First-principles data

rhombohedral B2NSb (space group R3m) by DFT-PBEsol → volume 12 Å³ per atom
trigonal ordered In0.5Ga0.5S (space group P-3m1), biaxially strained by +1.5% in the (0001) plane by GW (G0W0 from PBE) → calculated band gap 1.6 eV
RuAu4 (space group R-3m), -0.75% biaxial strain in the (0001) plane by DFT-PBE → strain normal to the (0001) plane 0.908 %
trigonal ordered HfS1.2Se0.8 (space group P-3m1), P-3m1 configuration, 40% heteroatomic pairs by PET-MAD-S 1.6+D3(BJ) (machine-learned potential) → energy relative to the P3m1 order -0.453 meV/atom